Simulation summary

We ran B3LYP-D4/C-PCM on the aqueous Si–Ge oxidation reaction between H2O2 and the SiF3–Ge(GeH3)3 molecular cluster model of SiGe (3 further explicit waters, etchant at 1 mol/L, multistep oxidation) (remark: this method missed its lab check; ωB97M-V's barriers for Ge and SiGe are far above those from measured etch rates) and found that its Gibbs energy change at 25 °C on going from the structure at the foot of the ωB97M-V barrier to the one at its top is 48.8 kJ mol⁻¹.
When the aqueous cleavage of the Si-C bond of Si(OH)-CH2 at a corner of the cage Si4(CH2)6, whose other corners bear H (a cluster model of SiC) by acid hydrolysis with H3O⁺ (3 further explicit waters, etchant at 1 mol/L, dissociative path) is calculated with B3LYP-D4/C-PCM (remark: this method missed its lab check; probably too high, as the hydronium must stay beside the bond), the Gibbs energy change at 25 °C on going from the structure at the foot of the ωB97M-V barrier to the one at its top is 159.1 kJ mol⁻¹.
We ran B3LYP-D4/C-PCM on the aqueous In–P oxidation reaction between H2O2 and the In(OH)2(H2O)–PH2 molecular cluster model of InP (1 further explicit water, etchant at 1 mol/L, multistep oxidation) (remark: this method missed its lab check; the metal has fewer neighbors than in many solids, so may react far more easily than its film; the metal may hold too few waters; ωB97M-V's barriers on metals are below measured ones) and found that its Gibbs energy change at 25 °C on going from the structure at the foot of the ωB97M-V barrier to the one at its top is 100.7 kJ mol⁻¹.
We ran B3LYP-D4/C-PCM on the aqueous cleavage of the Ge-O bond of Ge(OGeH3)2(OH)-OGeH3 (a cluster model of GeO2) by HF2⁻ (3 further explicit waters, etchant at 1 mol/L, associative path) (remark: this method missed its lab check) and found that its Gibbs energy change at 25 °C on going from the structure at the foot of the ωB97M-V barrier to the one at its top is 37.7 kJ mol⁻¹.
We ran B3LYP-D4/C-PCM on the aqueous cleavage of the Si-O bond of Si(OSiH3)2(O⁻)-OSiH3 (a cluster model of SiO2 in an alkali) by HF2⁻ (3 further explicit waters, etchant at 1 mol/L, associative path) (remark: this method missed its lab check; continuum solvation is poor at so high a charge) and found that its Gibbs energy change at 25 °C on going from the structure at the foot of the ωB97M-V barrier to the one at its top is 43.6 kJ mol⁻¹.
We ran B3LYP-D4/C-PCM on Ge-Ge bond cleavage by HF in the germanium cluster model Ge(GeH3)(OH)F-GeH3 in water (3 further explicit waters, etchant at 1 mol/L, associative path) (remark: this method missed its lab check; ωB97M-V's barriers for Ge and SiGe are far above those from measured etch rates) and found that its Gibbs energy change at 25 °C on going from the structure at the foot of the ωB97M-V barrier to the one at its top is 152.1 kJ mol⁻¹.
When Si–Ge bond cleavage in Si(OH)3-GeH3 (SiGe cluster model) by HF2⁻ and NH4⁺ in aqueous solution (3 further explicit waters, etchant at 1 mol/L, its parts already together, associative path) is calculated with B3LYP-D4/C-PCM (remark: this method missed its lab check; ωB97M-V's barriers for Ge and SiGe are far above those from measured etch rates), the Gibbs energy change at 25 °C on going from the structure at the foot of the ωB97M-V barrier to the one at its top is 48.6 kJ mol⁻¹.
When the aqueous cleavage of the Si-Br bond of Si(SiH3)3-Br (a cluster model of silicon after a halogen's etch) by F⁻ (1 further explicit water, etchant at 1 mol/L, associative path) is calculated with B3LYP-D4/C-PCM (remark: this method missed its lab check; rough, as its top isn't a saddle; with so few waters the barrier may be far off), the Gibbs energy change at 25 °C on going from the structure at the foot of the ωB97M-V barrier to the one at its top is 32.9 kJ mol⁻¹.